Calculated properties

r2SCAN gives a vacancy of Ca next to a vacancy of F in CaF2 [Fm-3m] (charge -1) (remark: such values missed their lab check, which had only other elements) an initial-state Ca 2p BE shift vs. the perfect crystal (avg. of 3 atoms, 4.0 Å from defect center) of -0.58 eV and an initial-state Ca 2p core-level binding energy shift relative to the pristine crystal for an atom 4.8 Å from the defect center of -0.71 eV.